{"formula": "Al7P2As3Bi2", "sg": "R3m", "xc": "HSE06", "computed electronic band gap [eV]": 0.28}
{"formula": "Mn8C", "sg": "Fm-3m", "xc": "PBEsol", "remark": "doubtful", "C44 [GPa]": 167.9, "largest local magnetic moment (spin contribution) [Bohr magnetons]": 1.975, "polycrystalline Poisson's ratio ν (Hill average)": 0.274, "longitudinal sound velocity vl (polycrystalline) [km/s]": 6.637, "transverse wave speed cT in a polycrystalline solid [km/s]": 3.705, "ΘD (elastic) [K]": 566.9}